Calculated properties

Task: estimate the DFT-r2SCAN result for Sc8P3Se4S [R-3m].
Answer: reflectance trough wavelength 570 nm and reflectance at the dip 22 %

Task: estimate the DFT-r2SCAN result for Y8As3PS4 [R-3m].
Answer: reflectance trough wavelength 660 nm and reflectance at the dip 3 %

Task: estimate the DFT-r2SCAN result for Ti2Pd9Bi [P4/mmm].
Answer: reflectance trough wavelength 470 nm and reflectance at the dip 61 %

Task: estimate the DFT-r2SCAN result for La2NSe [R-3m].
Answer: reflectance trough wavelength 620 nm and reflectance at the dip 8 %

Q: What does DFT-r2SCAN give for Sc2IrZn16 [R3m]?
A: The reflectance trough wavelength is 500 nm and the reflectance at the dip is 53 %.

Q: What does DFT-r2SCAN give for SrCa5Zn6 [Cmmm]?
A: The reflectance trough wavelength is 650 nm and the reflectance at the dip is 44 %.

Task: estimate the DFT-r2SCAN result for Hf4AlSi [I422].
Answer: reflectance trough wavelength 510 nm and reflectance at the dip 45 %

Task: estimate the DFT-r2SCAN result for CaPtGe2Si [I4mm].
Answer: reflectance trough wavelength 510 nm and reflectance at the dip 45 %

Task: estimate the DFT-r2SCAN result for HfNi2Pd [P4/mmm].
Answer: reflectance trough wavelength 440 nm and reflectance at the dip 59 %

Q: What does DFT-r2SCAN give for MgNi2In2 [Pmmn]?
A: The reflectance trough wavelength is 510 nm and the reflectance at the dip is 38 %.

Task: estimate the DFT-r2SCAN result for Sr2AuSn3 [Fmmm].
Answer: reflectance trough wavelength 430 nm and reflectance at the dip 44 %

Task: estimate the DFT-r2SCAN result for Sc4Pt2AgGa [R-3m].
Answer: reflectance trough wavelength 490 nm and reflectance at the dip 30 %

Q: What does DFT-r2SCAN give for ZrPd6Pt [P4/mmm]?
A: The reflectance trough wavelength is 740 nm and the reflectance at the dip is 55 %.

Task: estimate the DFT-r2SCAN result for Ho4NiGa12 [Im-3m].
Answer: reflectance trough wavelength 700 nm and reflectance at the dip 63 %

Task: estimate the DFT-r2SCAN result for Mn3Pt [P-4m2].
Answer: reflectance trough wavelength 600 nm and reflectance at the dip 47 %

Task: estimate the DFT-r2SCAN result for ScCu2Zn4 [I4/mmm].
Answer: reflectance trough wavelength 440 nm and reflectance at the dip 50 %